First-principles data

nickel (Ni) (No. 225), (110) surface, Ni-terminated, with Ni beneath; r²SCAN; moment within spheres of topmost atoms (Ni): 0.91 μB